{"compound": "MgScSe2I", "space_group": "I-4m2", "system": "at 4.5 GPa", "method": "GGA-PBEsol", "volume per atom [Å3/atom]": 26.4}
{"compound": "HfTi₂W₃N₆", "space_group": "P3m1", "system": "(0001) in-plane biaxial strain of -1%", "method": "GGA-PBEsol", "volume per atom [Å3/atom]": 9.9}